Calculated properties

Calculations on monoclinic ordered In0.5Al0.5P0.25Sb0.5As0.25 (space group C2) with HSE06 yield a calculated electronic band gap of 1.5 eV.
Calculations on monoclinic Al2As2InN (space group Cm) (external pressure of 4 GPa) with PBEsol (remark: without LO-TO splitting) yield a highest Γ-point phonon frequency of 656 cm^-1.
Calculations on tetragonal ordered LiMg0.5Zn0.5Sb (space group P-4m2) with SOGGA yield an E_f of -0.4 eV per atom.
Calculations on monoclinic Mn3S2Te2Zn (space group Pm) (+3.6% shear, axes [001] and [010]) with r2SCAN+rVV10 yield a maximum spin magnetic moment on a single atom of 4.430 Bohr magnetons.
Calculations on TiNb2C2 (space group Immm) with PET-MAD-S 1.6 (machine-learned potential) (remark: without LO-TO splitting) yield a highest Γ-point phonon frequency of 629 cm^-1.
Calculations on monoclinic NiO16V4Zn5 (space group C2/m) with MACE-MPA-0 (machine-learned potential) yield an atomic volume of 12 A^3/atom.
With r2SCAN+D3(BJ), we obtain for rhombohedral ordered In0.5Ga0.5S (space group R3m) (uniaxial [0001] strain of +1%) a calculated Eg (direct) of 1.602 eV.
With SCAN, we obtain for orthorhombic ordered Mg0.5Hg0.5O (space group Pmmn) a calculated electronic band gap of 0.0 eV.
Calculations on monoclinic ordered InTa0.5Nb0.5O4 (space group P2) (-1.5% (010) biaxial strain) with r2SCAN yield a static dielectric constant ε0 of 18.
Calculations on La2AsS (space group P4/mmm) with LDA yield an average DOS within approximately ±0.2 eV of the Fermi level of 0.376 states/eV per atom and a mean carrier speed at the Fermi energy of 6.625 10⁵ m/s.
With PET-OMAD-S (machine-learned potential), we obtain for L12 Cu3Pt a lowest zone-centre optic mode frequency (negative when imaginary) of 134.6 cm^-1.
With PET-OMat-S (machine-learned potential), we obtain for KRhSe2 (space group R-3m) (remark: without LO-TO splitting) a highest Γ-point phonon frequency of 221 cm^-1.
Calculations on CuAgGa2Br8 (space group C2) with r2SCAN yield an electron effective mass m* of 0.44 m₀.
Calculations on B2PAs (space group P-4m2) (at 16 GPa) with PBEsol (remark: without LO-TO splitting) yield a highest Γ-point phonon frequency of 829 cm^-1.
Calculations on Sc3Co2Ga (space group P4/mmm) with r2SCAN+SOC yield a net magnetic moment μ of 0.2 μ_B/atom.
With r2SCAN, we obtain for wolframite nickel tungsten oxide (-3% (100) biaxial strain) (remark: not the ground state) a net magnetic moment μ of 0.3 μ_B/atom.
Calculations on CaAg2In (space group P4/mmm) with vdW-DF-cx (remark: without LO-TO splitting) yield a highest Γ-point phonon frequency of 207 cm^-1.
With TASK, we obtain for orthorhombic B2Se4Sr (space group Cccm) (lattice fixed to that of SrB2S4) a calculated electronic band gap of 2.2 eV.
Calculations on rhombohedral CoGe2Si2Zr (space group R3m) with SevenNet-l3i5 (machine-learned potential) yield an E_f of -0.4 eV per atom.
Calculations on tetragonal CdCuOS (space group P4/nmm) (-1.5% (100) biaxial strain) with HSE06 (remark: without LO-TO splitting) yield a highest Γ-point phonon frequency of 641 cm^-1.
With r2SCAN, we obtain for tetragonal ordered Ca4Sn0.5Ge0.5P (space group I4/mmm) an atomic volume of 30 A^3/atom.
With Stillinger-Weber (force field), we obtain for monoclinic ordered CdS0.75Te0.25 (space group Cm) (remark: without LO-TO splitting) a highest Γ-point phonon frequency of 367 cm^-1.
With PBEsol on HSE06 bands + spin-orbit coupling, we obtain for rhombohedral AuH2Li (space group R-3m) a μh along the stress axis at 300 K of 133.9 cm² V⁻¹ s⁻¹.
Calculations on orthorhombic C2MoSiW2 (space group Amm2) with HSE06 yield a calculated electronic band gap of 0.0 eV.